1. titanium gallium nitride (Ti2GaN) in R-3m: AM05 density of states within about 0.2 eV of the Fermi energy 0.418 states/eV per atom, Fermi velocity averaged over the Fermi surface 3.361 10⁵ m/s
2. W-Pd compound WPd2 in Immm: HSE06 density of states within about 0.2 eV of the Fermi energy 0.409 states/eV per atom, Fermi velocity averaged over the Fermi surface 6.645 10⁵ m/s, isotropic shear modulus μ (Hill approximation) 119.8 GPa, VRH Young's modulus 312.7 GPa, Poisson's ratio ν_H in the Hill approximation 0.305, longitudinal wave speed c_L in a polycrystal 5.348 km s⁻¹
3. TiMo2Se6 in P3m1, -1% biaxial strain in the (0001) plane: r2SCAN+D3(BJ) density of states within about 0.2 eV of the Fermi energy 0.140 states/eV per atom, ΔE vs. the undeformed cell 2.721 meV atom⁻¹, half-trace of the in-plane stress tensor (compression negative) -2.151 GPa
4. Ti-Ir-Rh-In compound TiIrRhIn in I-4m2, +1% biaxial strain in the (001) plane: r²SCAN density of states within about 0.2 eV of the Fermi energy 0.293 states/eV per atom, Fermi velocity averaged over the Fermi surface 6.144 10⁵ m/s, ΔE vs. the undeformed cell 2.666 meV atom⁻¹, half-trace of the in-plane stress tensor (compression negative) 2.769 GPa
5. delta-WN in P-6m2: SCAN density of states within about 0.2 eV of the Fermi energy 0.477 states/eV per atom, Fermi velocity averaged over the Fermi surface 7.586 10⁵ m/s
6. Zr2S2SeTe in P3m1: rVV10 density of states within about 0.2 eV of the Fermi energy 0.235 states/eV per atom
7. MgNb2Ti in P4/mmm: LAK (remark: doubtful) density of states within about 0.2 eV of the Fermi energy 0.956 states/eV per atom, Fermi velocity averaged over the Fermi surface 2.832 10⁵ m/s
8. Pt-Cu-Al compound PtCu2Al in F-43m: vdW-DF-C09 density of states within about 0.2 eV of the Fermi energy 0.311 states/eV per atom, Fermi velocity averaged over the Fermi surface 10.35 10⁵ m/s
9. Mg2TeH2 in I4/mmm: MS2 density of states within about 0.2 eV of the Fermi energy 0.121 states/eV per atom
10. Ta-Rh-Cu compound TaRh2Cu in Fm-3m: HSE06 density of states within about 0.2 eV of the Fermi energy 0.183 states/eV per atom, Fermi velocity averaged over the Fermi surface 5.661 10⁵ m/s
11. Au-Ag compound Au5Ag in P-6m2: r2SCAN+rVV10 density of states within about 0.2 eV of the Fermi energy 0.275 states/eV per atom
12. FePt2 in Immm: r²SCAN density of states within about 0.2 eV of the Fermi energy 0.566 states/eV per atom, Fermi velocity averaged over the Fermi surface 5.167 10⁵ m/s, spin polarization near the Fermi level -24.84 %, maximum atom-resolved spin moment 3.388 μ_B
13. Ag-Au-Sn compound Ag2AuSn2 in P3m1: GGA-PBEsol density of states within about 0.2 eV of the Fermi energy 0.377 states/eV per atom, elastic stiffness coefficient c11 84.07 GPa, elastic stiffness coefficient c12 96.25 GPa, elastic stiffness coefficient c13 68.94 GPa, elastic stiffness coefficient c33 100.5 GPa, elastic stiffness coefficient c44 4.52 GPa
14. Cu2ZnSiO4 in I-4: r²SCAN density of states within about 0.2 eV of the Fermi energy 0.524 states/eV per atom
15. Sc-Pt-Al compound Sc2Pt3Al in R-3m: WC density of states within about 0.2 eV of the Fermi energy 0.524 states/eV per atom
16. SnHfS3Se in Pm, on the lattice of TiSnS3Se: rVV10 density of states within about 0.2 eV of the Fermi energy 0.182 states/eV per atom